Calculated properties

Within PBE, monoclinic NbCr₂RuCN (Pm) (-1% (001) biaxial strain) is found to have a DOS within ~0.4 eV of EF of 0.694 states/eV per atom, a strain-induced change in total energy of 3.191 meV atom⁻¹ and a mean in-plane stress σ∥ (positive = tensile) of -4.464 GPa.

Within PET-OMAD-S (machine-learned potential), In4AsP3 (Pm) is found to have an energy relative to the Cm ordering with 42% unlike pairs of -0.604 meV atom⁻¹.

monoclinic Hf₃ZrCN₃ (Pm) (+2.4% strain applied along the [100] axis) was studied in PBEsol, where its longest C bond length in the first coordination shell equals 2.283 Å and its average Poisson strain equals -0.412 %.

tetragonal GeSi₁₁ (P4̄m2) (+1.2% (001) biaxial strain) was studied in Tersoff (force field), where its mean atomic volume equals 20.5 Å³ per atom.